Calculated properties

amorphous InGaZnO4 (cooled at 3 K/ps), O atom (bonded to 1 In and 2 Ga; 3.29 Å from the defect) at interstitial H (charge -1; as H on metal; nearest metals Zn at 1.7 Å, In at 1.8 Å, In at 2.8 Å, Ga at 3.3 Å and Zn at 3.5 Å) by r2SCAN (remark: such values missed their lab check; a learned potential made the glass; usually not the lowest form at this charge) -> ¹⁷O quadrupole coupling C_Q (eQV_zz/h) 4.73 MHz, asymmetry ηQ of the quadrupole coupling tensor 0.24